Calculated properties

r2SCAN with spin–orbit coupling run on rock-salt SrO [Fm-3m], holes finished: thermoelectric power (TEP) at 900 K with doping of 1e+18 per cubic centimetre = 915 μV/K, thermoelectric power (TEP) at 900 K with doping of 1e+19 per cubic centimetre = 717 μV/K, thermoelectric power (TEP) at 900 K with doping of 1e+20 per cubic centimetre = 519 μV/K, thermoelectric power (TEP) at 900 K with doping of 1e+21 per cubic centimetre = 323 μV/K
r2SCAN with spin–orbit coupling run on monoclinic BaIn2F8 [C2/m, #12], electrons as charge carriers finished: thermoelectric power (TEP) at 900 K with doping of 1e+18 per cubic centimetre = -545 μV/K, thermoelectric power (TEP) at 900 K with doping of 1e+19 per cubic centimetre = -348 μV/K, thermoelectric power (TEP) at 900 K with doping of 1e+20 per cubic centimetre = -165 μV/K
r2SCAN with spin–orbit coupling run on MoZn7 [Fm-3m], holes (remark: The undoped crystal's own electrons and holes change the coefficient by 10 μV/K or more up to 10²¹ per cm³ at 300 K, up to 10²¹ at 600 K and up to 10²¹ at 900 K, and the second set's often at heavier doping and lower temperature too. Those values hang on the overlap, and on giving electrons and holes the same relaxation time. HSE06 gives these bands no gap) finished: thermoelectric power (TEP) at 900 K with doping of 1e+18 per cubic centimetre = 4 μV/K, thermoelectric power (TEP) at 900 K with doping of 1e+19 per cubic centimetre = 4 μV/K, thermoelectric power (TEP) at 900 K with doping of 1e+20 per cubic centimetre = 4 μV/K, thermoelectric power (TEP) at 900 K with doping of 1e+21 per cubic centimetre = 4 μV/K
HSE06 with spin–orbit coupling run on elpasolite Rb2NaAlF6 [Fm-3m, #225], electrons as charge carriers finished: thermoelectric power (TEP) at 900 K with doping of 1e+18 per cubic centimetre = -544 μV/K, thermoelectric power (TEP) at 900 K with doping of 1e+19 per cubic centimetre = -348 μV/K, thermoelectric power (TEP) at 900 K with doping of 1e+20 per cubic centimetre = -164 μV/K
r2SCAN with spin–orbit coupling run on orthorhombic dicalcium stannide, hole carriers (remark: The undoped crystal's own electrons and holes change the coefficient by 10 μV/K or more up to 10¹⁹ per cm³ at 600 K and up to 10²⁰ at 900 K, and the second set's often at heavier doping and lower temperature too. Those values, of which some even have their sign reversed, hang on the gap, and on giving electrons and holes the same relaxation time. r2SCAN usually makes a gap too narrow. HSE06 gives these bands a gap of 0.37 eV) finished: thermoelectric power (TEP) at 900 K with doping of 1e+18 per cubic centimetre = -59 μV/K, thermoelectric power (TEP) at 900 K with doping of 1e+19 per cubic centimetre = 46 μV/K, thermoelectric power (TEP) at 900 K with doping of 1e+20 per cubic centimetre = 173 μV/K, thermoelectric power (TEP) at 900 K with doping of 1e+21 per cubic centimetre = 60 μV/K
r2SCAN with spin–orbit coupling run on monoclinic Ba2La(CO3)3F [P2_1/m, #11], electrons as charge carriers (remark: The electrons are so heavy that they may hop rather than move in bands, which the calculation assumes) finished: thermoelectric power (TEP) at 900 K with doping of 1e+18 per cubic centimetre = -912 μV/K, thermoelectric power (TEP) at 900 K with doping of 1e+19 per cubic centimetre = -715 μV/K, thermoelectric power (TEP) at 900 K with doping of 1e+20 per cubic centimetre = -517 μV/K, thermoelectric power (TEP) at 900 K with doping of 1e+21 per cubic centimetre = -318 μV/K
HSE06 with spin–orbit coupling run on tetragonal LaOF [P4/nmm], holes finished: thermoelectric power (TEP) at 900 K with doping of 1e+18 per cubic centimetre = 858 μV/K, thermoelectric power (TEP) at 900 K with doping of 1e+19 per cubic centimetre = 659 μV/K, thermoelectric power (TEP) at 900 K with doping of 1e+20 per cubic centimetre = 461 μV/K, thermoelectric power (TEP) at 900 K with doping of 1e+21 per cubic centimetre = 262 μV/K
r2SCAN with spin–orbit coupling run on zircon-type ScVO4 [I41/amd], holes finished: thermoelectric power (TEP) at 900 K with doping of 1e+18 per cubic centimetre = 835 μV/K, thermoelectric power (TEP) at 900 K with doping of 1e+19 per cubic centimetre = 637 μV/K, thermoelectric power (TEP) at 900 K with doping of 1e+20 per cubic centimetre = 440 μV/K, thermoelectric power (TEP) at 900 K with doping of 1e+21 per cubic centimetre = 250 μV/K
r2SCAN with spin–orbit coupling run on hexagonal AlRhO3 [P6_3/mmc, #194], hole carriers (remark: The holes are so heavy that they may hop rather than move in bands, which the calculation assumes) finished: thermoelectric power (TEP) at 900 K with doping of 1e+18 per cubic centimetre = 914 μV/K, thermoelectric power (TEP) at 900 K with doping of 1e+19 per cubic centimetre = 715 μV/K, thermoelectric power (TEP) at 900 K with doping of 1e+20 per cubic centimetre = 517 μV/K, thermoelectric power (TEP) at 900 K with doping of 1e+21 per cubic centimetre = 318 μV/K
HSE06 with spin–orbit coupling run on CdBeTe2 [Cm], electrons finished: thermoelectric power (TEP) at 900 K with doping of 1e+18 per cubic centimetre = -682 μV/K, thermoelectric power (TEP) at 900 K with doping of 1e+19 per cubic centimetre = -484 μV/K, thermoelectric power (TEP) at 900 K with doping of 1e+20 per cubic centimetre = -296 μV/K, thermoelectric power (TEP) at 900 K with doping of 1e+21 per cubic centimetre = -133 μV/K
HSE06 with spin–orbit coupling run on monoclinic YCd4O(BO3)3 [Cm, #8], electrons as charge carriers finished: thermoelectric power (TEP) at 900 K with doping of 1e+18 per cubic centimetre = -521 μV/K, thermoelectric power (TEP) at 900 K with doping of 1e+19 per cubic centimetre = -324 μV/K, thermoelectric power (TEP) at 900 K with doping of 1e+20 per cubic centimetre = -145 μV/K
r2SCAN with spin–orbit coupling run on orthorhombic Ge(PO4)F [Pnma, #62], hole carriers finished: thermoelectric power (TEP) at 900 K with doping of 1e+18 per cubic centimetre = 819 μV/K, thermoelectric power (TEP) at 900 K with doping of 1e+19 per cubic centimetre = 621 μV/K, thermoelectric power (TEP) at 900 K with doping of 1e+20 per cubic centimetre = 422 μV/K, thermoelectric power (TEP) at 900 K with doping of 1e+21 per cubic centimetre = 221 μV/K
r2SCAN with spin–orbit coupling run on trigonal neodymium oxysulfide [P-3m1, #164], electrons as charge carriers finished: thermoelectric power (TEP) at 900 K with doping of 1e+18 per cubic centimetre = -646 μV/K, thermoelectric power (TEP) at 900 K with doping of 1e+19 per cubic centimetre = -448 μV/K, thermoelectric power (TEP) at 900 K with doping of 1e+20 per cubic centimetre = -255 μV/K, thermoelectric power (TEP) at 900 K with doping of 1e+21 per cubic centimetre = -100 μV/K
r2SCAN with spin–orbit coupling run on trigonal zinc oxide [P3m1, #156], hole carriers (remark: The undoped crystal's own electrons and holes change the coefficient by 10 μV/K or more up to 10¹⁸ per cm³ at 900 K, and the second set's often at heavier doping and lower temperature too. Those values hang on the gap, and on giving electrons and holes the same relaxation time. r2SCAN usually makes a gap too narrow. HSE06 gives these bands a gap of 2.44 eV) finished: thermoelectric power (TEP) at 900 K with doping of 1e+18 per cubic centimetre = 742 μV/K, thermoelectric power (TEP) at 900 K with doping of 1e+19 per cubic centimetre = 605 μV/K, thermoelectric power (TEP) at 900 K with doping of 1e+20 per cubic centimetre = 408 μV/K, thermoelectric power (TEP) at 900 K with doping of 1e+21 per cubic centimetre = 219 μV/K
HSE06 with spin–orbit coupling run on Y3IrO6 [R-3], holes (remark: The holes are so heavy that they may hop rather than move in bands, which the calculation assumes) finished: thermoelectric power (TEP) at 900 K with doping of 1e+18 per cubic centimetre = 771 μV/K, thermoelectric power (TEP) at 900 K with doping of 1e+19 per cubic centimetre = 573 μV/K, thermoelectric power (TEP) at 900 K with doping of 1e+20 per cubic centimetre = 374 μV/K, thermoelectric power (TEP) at 900 K with doping of 1e+21 per cubic centimetre = 166 μV/K
HSE06 with spin–orbit coupling run on α-iodic acid, electrons as charge carriers finished: thermoelectric power (TEP) at 900 K with doping of 1e+18 per cubic centimetre = -684 μV/K, thermoelectric power (TEP) at 900 K with doping of 1e+19 per cubic centimetre = -486 μV/K, thermoelectric power (TEP) at 900 K with doping of 1e+20 per cubic centimetre = -291 μV/K, thermoelectric power (TEP) at 900 K with doping of 1e+21 per cubic centimetre = -123 μV/K
HSE06 with spin–orbit coupling run on α-mercurous molybdate, electrons as charge carriers finished: thermoelectric power (TEP) at 900 K with doping of 1e+18 per cubic centimetre = -720 μV/K, thermoelectric power (TEP) at 900 K with doping of 1e+19 per cubic centimetre = -521 μV/K, thermoelectric power (TEP) at 900 K with doping of 1e+20 per cubic centimetre = -325 μV/K, thermoelectric power (TEP) at 900 K with doping of 1e+21 per cubic centimetre = -142 μV/K
r2SCAN with spin–orbit coupling run on delafossite LuAgO2 [R-3m], electrons finished: thermoelectric power (TEP) at 900 K with doping of 1e+18 per cubic centimetre = -573 μV/K, thermoelectric power (TEP) at 900 K with doping of 1e+19 per cubic centimetre = -376 μV/K, thermoelectric power (TEP) at 900 K with doping of 1e+20 per cubic centimetre = -190 μV/K, thermoelectric power (TEP) at 900 K with doping of 1e+21 per cubic centimetre = -63 μV/K
HSE06 with spin–orbit coupling run on K3Sb2(NO3)2F7 [C2/m], holes (remark: The holes are so heavy that they may hop rather than move in bands, which the calculation assumes) finished: thermoelectric power (TEP) at 900 K with doping of 1e+18 per cubic centimetre = 796 μV/K, thermoelectric power (TEP) at 900 K with doping of 1e+19 per cubic centimetre = 598 μV/K, thermoelectric power (TEP) at 900 K with doping of 1e+20 per cubic centimetre = 399 μV/K, thermoelectric power (TEP) at 900 K with doping of 1e+21 per cubic centimetre = 200 μV/K
HSE06 with spin–orbit coupling run on tetragonal C10H8CdN2O4S [P-42_1m, #113], hole carriers finished: thermoelectric power (TEP) at 900 K with doping of 1e+18 per cubic centimetre = 735 μV/K, thermoelectric power (TEP) at 900 K with doping of 1e+19 per cubic centimetre = 537 μV/K, thermoelectric power (TEP) at 900 K with doping of 1e+20 per cubic centimetre = 339 μV/K, thermoelectric power (TEP) at 900 K with doping of 1e+21 per cubic centimetre = 146 μV/K
HSE06 with spin–orbit coupling run on rock-salt LuBi [Fm-3m], holes finished: thermoelectric power (TEP) at 900 K with doping of 1e+18 per cubic centimetre = -19 μV/K, thermoelectric power (TEP) at 900 K with doping of 1e+19 per cubic centimetre = -19 μV/K, thermoelectric power (TEP) at 900 K with doping of 1e+20 per cubic centimetre = -18 μV/K, thermoelectric power (TEP) at 900 K with doping of 1e+21 per cubic centimetre = -2 μV/K
r2SCAN with spin–orbit coupling run on β-lithium boron nitride, hole carriers finished: thermoelectric power (TEP) at 900 K with doping of 1e+18 per cubic centimetre = 786 μV/K, thermoelectric power (TEP) at 900 K with doping of 1e+19 per cubic centimetre = 588 μV/K, thermoelectric power (TEP) at 900 K with doping of 1e+20 per cubic centimetre = 391 μV/K, thermoelectric power (TEP) at 900 K with doping of 1e+21 per cubic centimetre = 203 μV/K
HSE06 with spin–orbit coupling run on vacancy-ordered double perovskite cesium tellurium iodide, electrons as charge carriers finished: thermoelectric power (TEP) at 900 K with doping of 1e+18 per cubic centimetre = -598 μV/K, thermoelectric power (TEP) at 900 K with doping of 1e+19 per cubic centimetre = -400 μV/K, thermoelectric power (TEP) at 900 K with doping of 1e+20 per cubic centimetre = -210 μV/K, thermoelectric power (TEP) at 900 K with doping of 1e+21 per cubic centimetre = -51 μV/K
r2SCAN with spin–orbit coupling run on monoclinic SrBiO2(NO3) [Cm, #8], electrons as charge carriers finished: thermoelectric power (TEP) at 900 K with doping of 1e+18 per cubic centimetre = -763 μV/K, thermoelectric power (TEP) at 900 K with doping of 1e+19 per cubic centimetre = -565 μV/K, thermoelectric power (TEP) at 900 K with doping of 1e+20 per cubic centimetre = -366 μV/K, thermoelectric power (TEP) at 900 K with doping of 1e+21 per cubic centimetre = -170 μV/K
r2SCAN with spin–orbit coupling run on CaAgAs [P-62m], holes (remark: The undoped crystal's own electrons and holes change the coefficient by 10 μV/K or more up to 10¹⁸ per cm³ at 300 K, up to 10¹⁹ at 600 K and up to 10¹⁹ at 900 K, and the second set's often at heavier doping and lower temperature too. Those values hang on the gap, and on giving electrons and holes the same relaxation time. r2SCAN usually makes a gap too narrow. HSE06 gives these bands a gap of 0.07 eV) finished: thermoelectric power (TEP) at 900 K with doping of 1e+18 per cubic centimetre = 31 μV/K, thermoelectric power (TEP) at 900 K with doping of 1e+19 per cubic centimetre = 70 μV/K, thermoelectric power (TEP) at 900 K with doping of 1e+20 per cubic centimetre = 96 μV/K
HSE06 with spin–orbit coupling run on tetragonal ScGe2TaO8 [I-4m2, #119], electrons as charge carriers finished: thermoelectric power (TEP) at 900 K with doping of 1e+18 per cubic centimetre = -770 μV/K, thermoelectric power (TEP) at 900 K with doping of 1e+19 per cubic centimetre = -572 μV/K, thermoelectric power (TEP) at 900 K with doping of 1e+20 per cubic centimetre = -374 μV/K, thermoelectric power (TEP) at 900 K with doping of 1e+21 per cubic centimetre = -181 μV/K
r2SCAN with spin–orbit coupling run on tetragonal ordered MgSe0.5S0.5 [P-4m2, #115], electrons as charge carriers finished: thermoelectric power (TEP) at 900 K with doping of 1e+18 per cubic centimetre = -486 μV/K, thermoelectric power (TEP) at 900 K with doping of 1e+19 per cubic centimetre = -293 μV/K, thermoelectric power (TEP) at 900 K with doping of 1e+20 per cubic centimetre = -138 μV/K
r2SCAN with spin–orbit coupling run on rhombohedral barium arsenate [R-3m, #166], hole carriers finished: thermoelectric power (TEP) at 900 K with doping of 1e+18 per cubic centimetre = 848 μV/K, thermoelectric power (TEP) at 900 K with doping of 1e+19 per cubic centimetre = 650 μV/K, thermoelectric power (TEP) at 900 K with doping of 1e+20 per cubic centimetre = 452 μV/K, thermoelectric power (TEP) at 900 K with doping of 1e+21 per cubic centimetre = 255 μV/K
HSE06 run on Ba2DySbO6 [Fm-3m], electrons finished: thermoelectric power (TEP) at 900 K with doping of 1e+18 per cubic centimetre = -524 μV/K, thermoelectric power (TEP) at 900 K with doping of 1e+19 per cubic centimetre = -329 μV/K, thermoelectric power (TEP) at 900 K with doping of 1e+20 per cubic centimetre = -162 μV/K
r2SCAN with spin–orbit coupling run on YIrSi3 [I4mm], holes (remark: The undoped crystal's own electrons and holes change the coefficient by 10 μV/K or more up to 10²¹ per cm³ at 300 K, up to 10²¹ at 600 K and up to 10²¹ at 900 K, and the second set's often at heavier doping and lower temperature too. Those values hang on the overlap, and on giving electrons and holes the same relaxation time. HSE06 gives these bands no gap) finished: thermoelectric power (TEP) at 900 K with doping of 1e+18 per cubic centimetre = 4 μV/K, thermoelectric power (TEP) at 900 K with doping of 1e+19 per cubic centimetre = 4 μV/K, thermoelectric power (TEP) at 900 K with doping of 1e+20 per cubic centimetre = 4 μV/K, thermoelectric power (TEP) at 900 K with doping of 1e+21 per cubic centimetre = 5 μV/K
r2SCAN with spin–orbit coupling run on orthorhombic HfZr2N4 [Cmcm, #63], electrons as charge carriers (remark: The undoped crystal's own electrons and holes change the coefficient by 10 μV/K or more up to 10¹⁸ per cm³ at 300 K, up to 10¹⁹ at 600 K and up to 10²⁰ at 900 K, and the second set's often at heavier doping and lower temperature too. Those values hang on the gap, and on giving electrons and holes the same relaxation time. r2SCAN usually makes a gap too narrow. HSE06 gives these bands a gap of 0.71 eV) finished: thermoelectric power (TEP) at 900 K with doping of 1e+18 per cubic centimetre = -58 μV/K, thermoelectric power (TEP) at 900 K with doping of 1e+19 per cubic centimetre = -101 μV/K, thermoelectric power (TEP) at 900 K with doping of 1e+20 per cubic centimetre = -187 μV/K, thermoelectric power (TEP) at 900 K with doping of 1e+21 per cubic centimetre = -72 μV/K
HSE06 with spin–orbit coupling run on anti-Ruddlesden–Popper Ca4Bi2O, hole carriers finished: thermoelectric power (TEP) at 900 K with doping of 1e+18 per cubic centimetre = 514 μV/K, thermoelectric power (TEP) at 900 K with doping of 1e+19 per cubic centimetre = 337 μV/K, thermoelectric power (TEP) at 900 K with doping of 1e+20 per cubic centimetre = 158 μV/K